Calculated properties

AgTlTe [Pnma] | DFT (PBEsol) (remark: without LO-TO splitting) | ω_max(Γ): 141 cm^-1
MgPb2As2 [C2/m] | AM05 | mean density of states in a window of roughly ±0.4 eV centred on E_F: 0.248 states/eV per atom